First-principles data

1. wurtzite BeO, Be-site W, atoms exchanged with reservoirs of the pure elements: HSE (remark: a hybrid suits this metal reservoir poorly; not checked against measurements) defect formation energy at the valence band maximum (q = 0) 11.22 eV, defect formation energy at the valence band maximum (q = -1) 18.34 eV, defect formation energy at the valence band maximum (q = -2) 26.06 eV, defect formation energy at the valence band maximum (q = -3) 34.41 eV, defect formation energy at the valence band maximum (q = -4) 43.07 eV
2. ordered Mg0.5Zn0.5Se (No. 115), Mg-site vanadium, ordered alloy, under the most favorable growth conditions for the defect, Δμ_V = -1.16 eV and Δμ_Mg = -1.95 eV relative to the elemental phases: r2SCAN+rVV10 with HSE06 band edges (remark: not checked against measurements) defect formation energy at the valence band maximum (q = +2) -0.69 eV, defect formation energy at the valence band maximum (q = +1) -0.62 eV, defect formation energy at the valence band maximum (q = 0) 1.17 eV, defect formation energy at the valence band maximum (q = -1) 4.52 eV, midgap formation energy 0.85 eV
3. Al2SbAs (P-4m2), C on Sb's site, an ordered alloy, in the growth that favours it most, with chemical potentials relative to the elements of 0 eV for C and -0.09 eV for Sb: r2SCAN+rVV10 with HSE06 band edges + a hydrogenic model with r2SCAN's band mass (remark: not checked against measurements) defect formation energy at the valence band maximum (q = 0) 1.88 eV
4. As2Se3 (C2/m), interstitial Li, in the growth that favours it most, with chemical potentials relative to the elements of -2.15 eV for Li: r2SCAN+rVV10 with HSE06 band edges (remark: a lower state may be missing; not checked against measurements) defect formation energy at the valence band maximum (q = +1) -0.03 eV, midgap formation energy 0.50 eV
5. InAl3As4 (P-43m), N on As's site, an ordered alloy, in the growth that favours it most, with chemical potentials relative to the elements of -2.01 eV for N and 0 eV for As: r2SCAN with HSE06 band edges (remark: not checked against measurements) defect formation energy at the valence band maximum (q = 0) 2.51 eV, defect formation energy at the valence band maximum (q = -1) 4.70 eV, defect formation energy at the valence band maximum (q = -2) 6.71 eV, midgap formation energy 2.51 eV
6. rhombohedral YOF, Y-site vanadium, atoms exchanged with reservoirs of the pure elements: HSE (remark: a hybrid suits this metal reservoir poorly; not checked against measurements) defect formation energy at the valence band maximum (q = -2) 14.52 eV, defect formation energy at the valence band maximum (q = -3) 20.94 eV
7. ordered In0.25Al0.75P (No. 215), P-site Se, ordered alloy, under the most favorable growth conditions for the defect, Δμ_Se = -0.83 eV and Δμ_P = -0.22 eV relative to the elemental phases: r2SCAN with HSE06 band edges (remark: not checked against measurements) defect formation energy at the valence band maximum (q = +1) -0.94 eV, midgap formation energy 0.26 eV
8. ordered Ga0.875Al0.125As (No. 216), Al-site Mn, ordered alloy, under the most favorable growth conditions for the defect, Δμ_Mn = -1.03 eV and Δμ_Al = -1.25 eV relative to the elemental phases: r2SCAN with HSE06 band edges (remark: not checked against measurements) defect formation energy at the valence band maximum (q = 0) 1.07 eV, defect formation energy at the valence band maximum (q = -1) 1.35 eV, midgap formation energy 0.61 eV